Simulation summary

## monoclinic niobium tetrabromide (C2/m), (100) surface, outermost layer Br, subsurface Br and 2 Br, from the bulk band edges
r2SCAN+rVV10 results
ionization energy: 6.27 eV

## triclinic AgBiP<sub>2</sub>S<sub>6</sub> (P-1), (01-1) surface, outermost layer S, subsurface S and 2 S, from the bulk band edges
r2SCAN+rVV10 results
ionization energy: 6.01 eV

## cubic barium yttrium tantalate, (111) surface, outermost layer a half-occupied layer of Y, subsurface BaO<sub>3</sub>, from the bulk band edges
r2SCAN results
ionization energy: 3.13 eV

## monoclinic ZnNi<sub>4</sub>O<sub>5</sub> (zinc nickel oxide) (C2/m), (31-2) surface, outermost layer ZnNi<sub>4</sub>O<sub>5</sub>, subsurface ZnNi<sub>4</sub>O<sub>5</sub>, from the bulk band edges
HSE06 results
ionization energy: 5.65 eV

## cubic BiIrS (bismuth iridium sulfide) (P2<sub>1</sub>3), (110) surface, outermost layer S, subsurface Ir, from the bulk band edges
HSE06 results
ionization energy: 5.22 eV

## Ag2HgI4 (I-4), (001) surface, ending in half a plane of Ag over 2 I, from the bulk band edges
HSE06 results
ionization energy: 6.61 eV

## Sr(N3)2 (Fddd), (001) surface, ending in half a plane of N over Sr, from the bulk band edges
r2SCAN results
ionization energy: 7.62 eV

## triclinic barium tetraphosphate (P-1), (2-10) surface, outermost layer O, subsurface O (out of 3 O), 2 O (out of 3 O) and 3 O, from the bulk band edges
HSE06 results
ionization energy: 8.84 eV

## monoclinic IInTe (P2<sub>1</sub>/c), (100) surface, outermost layer I, subsurface Te, from the bulk band edges
HSE06 results
ionization energy: 6.49 eV

## orthorhombic ordered Ba<sub>0.5</sub>Ca<sub>0.5</sub>Ga<sub>2</sub>O<sub>4</sub> (Imm2), (010) surface, outermost layer Ga<sub>2</sub>O<sub>3</sub>, subsurface Ga<sub>2</sub>O<sub>3</sub>, from the bulk band edges
r2SCAN results
ionization energy: 7.05 eV

## orthorhombic Ca<sub>2</sub>HfS<sub>4</sub> (calcium hafnium sulfide) (Cmmm), (110) surface, outermost layer a half-occupied layer of Ca, subsurface S, from the bulk band edges
HSE06 results
ionization energy: 3.82 eV

## Bi2Fe2Ga2O9 (Pbam), (100) surface, ending in Bi over GaO, from the bulk band edges
HSE06 results
ionization energy: 5.40 eV

## monoclinic Ba<sub>3</sub>C<sub>5</sub>Ce<sub>2</sub>F<sub>2</sub>O<sub>15</sub> (C2/m), (001) surface, outermost layer F, subsurface Ba, from the bulk band edges
r2SCAN+U results
ionization energy: 3.33 eV

## tetragonal ordered Mg<sub>0.5</sub>Cd<sub>0.5</sub>SiAs<sub>2</sub> (I-4), (101) surface, outermost layer a half-occupied layer of As, subsurface Cd, from the bulk band edges
HSE06 results
ionization energy: 5.11 eV

## tetragonal Bi<sub>2</sub>PdO<sub>4</sub> (bismuth palladium oxide) (P4/ncc), (110) surface, outermost layer a half-occupied layer of Bi, subsurface 2 O, from the bulk band edges
HSE06 results
ionization energy: 3.68 eV

## SbS2 (C2/m), (001) surface, ending in S over Sb, from the bulk band edges
HSE06 results
ionization energy: 5.43 eV